MS0 run on URuSb2 (P4/nmm) finished: calculated band gap = 0.00 eV